Calculated properties

crystal	symmetry	theory	remark	calculated band-gap energy [eV]
CuY2KS4	Cmcm	HSE	-	1.94
Mg2Sr4Sb2S3	P-3m1	HSE	-	1.53
Mg2CdBe2Te5	P21	an optimally tuned hybrid with spin-orbit coupling	-	3.42
AgYSe2	P-42_1m	HSE	-	1.83
LiNbO3-type ZnGeO3	R3c	DD-r2SCANH with spin-orbit coupling	-	4.70
CaZrP2	P-3m1	r²SCAN	-	0.00
GeSi9	I-4	r²SCAN	-	0.77
IrEr2K3S6	C2/m	HSE	4f levels left out	2.98
ReAg3O4Se	P2_13	HSE	-	1.92
LaP2O2N3	P2_1/c	HSE	-	4.92
Ga2Mg29Te32	P-42m	HSE	-	1.79
Hf6ScMgLi7N12	C2	r²SCAN	-	1.62